First-principles data

r2SCAN+rVV10//rev-vdW-DF2 gives N₂H₄ on Rh(111) at an initial Cp coverage of 1.3 nm⁻² (periodic surface cell of 1.57 square nanometres) (remark: the same calculation in rev-vdW-DF2 missed its lab check on clean surfaces; the slab's lower magnetic state isn't used; the clean surface's cell may differ in width) a ΔE_ads relative to the clean surface (positive = weaker adsorption) of 0.28 eV.
optB88-vdW//rev-vdW-DF2 gives HCOOH on Me-amd-precovered Ru(0001) (3.1 Me-amd/nm²) (1.59 nm² cell, Me-amd: N,N'-dimethylacetamidinate) (remark: the same calculation in rev-vdW-DF2 missed its lab check on clean surfaces; the clean surface's cell may differ in width; it binds differently on the clean surface) a ΔE_ads relative to the clean surface (positive = weaker adsorption) of 0.29 eV.